Simulation summary

crystal & system & method & remark & result \\
\hline
amorphous InZnO_x (In/Zn = 1/3) & Zn atom (bonded to 4 O at 1.95 to 2.02 Å), pristine, quenched model 6 & LAK on r2SCAN geometries & such values missed their lab check; a learned potential made the glass & nuclear quadrupole coupling constant C_Q of ⁶⁷Zn 15.5 MHz \\
a-In–Ga–Zn–O with cation ratio In:Ga:Zn = 2:1:2 & Zn atom (bonded to 4 O; 3.58 Å from the defect) at an O vacancy (charge 0; the missing O was bonded to 2 In and 1 Ga; nearest metals In at 1.5 Å, In at 2.0 Å, Ga at 2.1 Å, Ga at 3.2 Å and Zn at 3.4 Å) & r2SCAN meta-GGA & such values missed their lab check; a learned potential made the glass & nuclear quadrupole coupling constant C_Q of ⁶⁷Zn -21.4 MHz; electric-field-gradient (EFG) asymmetry η 0.35 \\
amorphous Ga-Zn oxide (Ga:Zn = 1:1) & Zn atom (bonded to 4 O; 3.85 Å from the defect) at an O vacancy holding two H (charge 0; as two H on metals; the missing O was bonded to 2 Ga and 1 Zn; nearest metals Ga at 1.8 Å, Ga at 2.1 Å, Zn at 2.1 Å, Ga at 3.5 Å and Zn at 3.7 Å) & r2SCAN meta-GGA & such values missed their lab check; a learned potential made the glass & nuclear quadrupole coupling constant C_Q of ⁶⁷Zn 21.6 MHz; electric-field-gradient (EFG) asymmetry η 0.45 \\
a-In–Ga–Zn–O with cation ratio In:Ga:Zn = 1:3:6 & Zn atom (bonded to 4 O; 2.55 Å from the defect) at interstitial H (charge -1; as a hydroxyl; nearest metals Zn at 2.4 Å, Ga at 2.4 Å, Zn at 2.5 Å, Zn at 2.6 Å and Ga at 2.6 Å) & r2SCAN meta-GGA & such values missed their lab check; a learned potential made the glass; metals trap two of the electrons, and in HSE06 such forms are almost never as stable as charge +1; includes a lasting rearrangement of the glass & nuclear quadrupole coupling constant C_Q of ⁶⁷Zn -14.5 MHz; electric-field-gradient (EFG) asymmetry η 0.89 \\
amorphous In-Ga-Zn oxide (In:Ga:Zn = 2:1:3) & Zn atom (bonded to 4 O; to 5 O without the defect; 2.45 Å from the defect) at an O vacancy holding two H (charge +2; as one H on metal and a hydroxyl; the missing O was bonded to 3 In and 1 Zn; nearest metals In at 2.1 Å, In at 2.1 Å, Zn at 2.5 Å, In at 2.6 Å and Zn at 3.2 Å) & LAK on r2SCAN geometries & such values missed their lab check; a learned potential made the glass & nuclear quadrupole coupling constant C_Q of ⁶⁷Zn 19.4 MHz \\
amorphous InZnO_x (In/Zn = 1/5) & Zn atom (bonded to 4 O; 3.26 Å from the defect) at interstitial H (charge -1; as H on metal; nearest metals Zn at 1.6 Å, In at 1.9 Å, Zn at 2.2 Å, Zn at 3.1 Å and In at 3.2 Å) & r2SCAN meta-GGA & such values missed their lab check; a learned potential made the glass; usually not the lowest form at this charge; includes a lasting rearrangement of the glass & nuclear quadrupole coupling constant C_Q of ⁶⁷Zn -19.8 MHz; electric-field-gradient (EFG) asymmetry η 0.46 \\
amorphous InZnO_x (In/Zn = 1/2) & Zn atom (bonded to 4 O; to 5 O without the defect; 3.36 Å from the defect) at an O vacancy (charge +2; the missing O was bonded to 2 In and 1 Zn; nearest metals In at 2.1 Å, Zn at 2.2 Å, In at 2.3 Å, Zn at 2.6 Å and Zn at 3.2 Å) & r2SCAN meta-GGA & such values missed their lab check; a learned potential made the glass; the sign means little, as η is near 1 & nuclear quadrupole coupling constant C_Q of ⁶⁷Zn 16.4 MHz; electric-field-gradient (EFG) asymmetry η 0.95 \\
a-In–Ga–Zn–O with cation ratio In:Ga:Zn = 2:1:1 & Zn atom (bonded to 3 O; to 4 O without the defect; 2.86 Å from the defect) at interstitial H (charge -1; as H on metal; nearest metals In at 1.8 Å, In at 2.7 Å, Zn at 2.8 Å, Zn at 2.9 Å and Zn at 3.5 Å) & LAK on r2SCAN geometries & such values missed their lab check; a learned potential made the glass; usually not the lowest form at this charge; the sign means little, as η is near 1 & nuclear quadrupole coupling constant C_Q of ⁶⁷Zn -46.9 MHz \\
a-In–Ga–Zn–O with cation ratio In:Ga:Zn = 1:3:2 & Zn atom (bonded to 4 O; 3.76 Å from the defect) at an O vacancy (charge 0; the missing O was bonded to 2 Ga and 1 Zn; nearest metals Ga at 1.7 Å, Ga at 1.7 Å, Zn at 2.8 Å, Ga at 3.2 Å and Ga at 3.3 Å) & r2SCAN meta-GGA & such values missed their lab check; a learned potential made the glass & nuclear quadrupole coupling constant C_Q of ⁶⁷Zn -21.1 MHz; electric-field-gradient (EFG) asymmetry η 0.45 \\
amorphous GaZnO_x (Ga/Zn = 1/5) & Zn atom (bonded to 4 O; 2.77 Å from the defect) at an O vacancy (charge 0; the missing O was bonded to 1 Ga and 2 Zn; nearest metals Zn at 1.6 Å, Zn at 1.6 Å, Ga at 2.4 Å, Zn at 2.7 Å and Zn at 2.8 Å) & r2SCAN meta-GGA & such values missed their lab check; a learned potential made the glass & nuclear quadrupole coupling constant C_Q of ⁶⁷Zn 19.4 MHz; electric-field-gradient (EFG) asymmetry η 0.42 \\
amorphous GaZnO_x (Ga/Zn = 2/1) & Zn atom (bonded to 4 O; 3.74 Å from the defect) at an O vacancy (charge +2; the missing O was bonded to 3 Ga; nearest metals Ga at 1.7 Å, Ga at 1.9 Å, Ga at 2.5 Å, Ga at 3.3 Å and Zn at 3.3 Å) & LAK on r2SCAN geometries & such values missed their lab check; a learned potential made the glass; includes a lasting rearrangement of the glass; the sign means little, as η is near 1 & nuclear quadrupole coupling constant C_Q of ⁶⁷Zn 19.2 MHz \\
amorphous GaZnO_x (Ga/Zn = 1/2) & Zn atom (bonded to 4 O at 1.89 to 2.13 Å), pristine, quenched model 5 & r2SCAN with semicore states & such values missed their lab check; a learned potential made the glass & nuclear quadrupole coupling constant C_Q of ⁶⁷Zn -24.8 MHz \\